Computed values

Task: estimate the r2SCAN+SOC result for a Cl-for-O substitution in ZnCdO2 (R-3m, #166) (7.14% Cl-doped).
Answer: density of states within about 0.4 eV of the Fermi level 0.040 states/eV per atom

Q: What does r2SCAN+rVV10 give for a neutral F self-interstitial in Ta2F (Fmmm, #69) (36-atom simulation cell)?
A: The density of states within about 0.4 eV of the Fermi level is 0.585 states/eV per atom.

Q: What does WC give for SnSi2Ge3 (P3m1)?
A: The density of states within about 0.4 eV of the Fermi level is 0.080 states/eV per atom.

Q: What does WC give for Mg6AuPt (P-6m2, #187)?
A: The density of states within about 0.4 eV of the Fermi level is 0.361 states/eV per atom.

Task: estimate the r2SCAN meta-GGA result for Nb substituting for Hf (site 2 of 2) in Hf3TiC4 (P-1) (1 in 12).
Answer: density of states within about 0.4 eV of the Fermi level 0.144 states/eV per atom

Task: estimate the DFT (PBE) result for MoWN2 (P6_3/mmc, #194).
Answer: density of states within about 0.4 eV of the Fermi level 0.386 states/eV per atom

Task: estimate the r2SCAN+rVV10 result for a Pt-for-Ni substitution in NiAl (nickel monoaluminide) (R-3m, #166) (+1.6% (0001) biaxial strain ({111} of the parent cubic lattice), 1 out of 16 replaced).
Answer: density of states within about 0.4 eV of the Fermi level 0.438 states/eV per atom

Task: estimate the DFT-LDA result for a Bi-for-Te substitution in 1T-titanium(IV) telluride (P-3m1, #164) (5.56% Bi-doped, under -1.6% (0001) epitaxial strain).
Answer: density of states within about 0.4 eV of the Fermi level 0.515 states/eV per atom

Q: What does DFT-LDA give for a freestanding sheet of TaHfS2TeSe (remark: doubtful)?
A: The density of states within about 0.4 eV of the Fermi level is 0.402 states/eV per atom.

Task: estimate the DFT (PBEsol) result for MgAg2La (Fm-3m, #225).
Answer: density of states within about 0.4 eV of the Fermi level 0.728 states/eV per atom

Task: estimate the DFT-LDA result for a neutral Se-on-S antisite defect (next to 3 Mo) in MoTaS2Se2 (P3m1, #156) (24-atom simulation cell).
Answer: density of states within about 0.4 eV of the Fermi level 0.351 states/eV per atom

Q: What does DFT (PBE) give for HgMnO3 (Pm-3m) (remark: doubtful)?
A: The density of states within about 0.4 eV of the Fermi level is 0.347 states/eV per atom and the spin polarisation near the Fermi level is 58.67 %.

Task: estimate the DFT (PBEsol) result for a substitutional Y dopant in La (lanthanum metal) (I4/mmm, #139) (site fraction 1/36).
Answer: density of states within about 0.4 eV of the Fermi level 1.613 states/eV per atom

Task: estimate the r2SCAN+rVV10 result for Ta (Im-3m).
Answer: density of states within about 0.4 eV of the Fermi level 1.225 states/eV per atom

Task: estimate the DFT (PBEsol) result for La2B3C (Amm2, #38).
Answer: density of states within about 0.4 eV of the Fermi level 0.489 states/eV per atom and highest zone-centre vibration of the computed cell 1377 cm⁻¹

Task: estimate the r2SCAN meta-GGA result for a neutral Si vacancy defect (next to 4 C) in Si4C3Ge (Amm2, #38) (48-atom simulation cell).
Answer: density of states within about 0.4 eV of the Fermi level 0.169 states/eV per atom